First-principles data

With r2SCAN+rVV10, we obtain for HfO2 (orthorhombic, Pca21, polar) with 3.12% of the anions replaced by Se (no external stress, supercell composition Hf32O62Se2) a volume per cation site of 33.82 Å³ and a mean polar displacement of the anions from their fluorite sites of 0.335 Å.
With r2SCAN+rVV10, we obtain for rock salt AlN with Li on 12.5% of the cation sites and Hf on 25% of the cation sites (stress-free, one quasi-random Al30Hf12Li6N48 cell) a volume per cation site of 18.97 Å³.
Calculations on wurtzite AlN alloyed with Be and Ti at 12.5% and 12.5% of the cation sites, respectively (σ = 0, Al36Be6Ti6N48 SQS (one configuration), lowest path found for P reversal of 48 f.u., no constraint on the path) with r2SCAN+rVV10 yield a volume per cation site (at the transition state) of 20.88 Å³, a c/a ratio (at the transition state) of 1.592 and a calculated band gap (at the transition state) of 1.8 eV.
With r2SCAN+rVV10, we obtain for rock salt AlN with Ca on 25% of the cation sites and Ge on 25% of the cation sites (stress-free, one quasi-random Al24Ca12Ge12N48 cell) a volume per cation site of 20.94 Å³.